First-principles data

crystal; symmetry; case; method; remark; initial-state C 1s core-level shift (CLS) in binding energy vs. pristine bulk, mean over 2 atoms 4.3 Å from the defect centre [eV]
4H-SiC; P63mc; Ga on Si's site next to interstitial O, 4H polytype, charge +1, on the Si site with 4 C at 1.88 to 1.89 Å and the C site with 4 Si at 1.88 to 1.90 Å; r2SCAN; such values missed their lab check; 0.66